First-principles data

| compound | symmetry | case | functional | density of states at the Fermi level [states/(eV atom)] |
|---|---|---|---|---|
| dipalladium silicide | #189 | freestanding (10-10) thin film (t = 0.56 nm), 7 atomic layers, Pd termination top and bottom, bulk-truncated d12(Pd–Si) = 0.34 Å | PBEsol + non-self-consistent spin-orbit coupling on rescaled r2SCAN geometries | 0.285 |